evGW0@r2SCAN predicts that tetragonal cadmium silicon phosphide (space group I-42d) has a calculated smallest valence-to-conduction band gap at the same k-point of 1.935 eV. In the lab, it shows a smallest direct gap of 2.75 eV (chalcopyrite, 300 K, electroreflectance).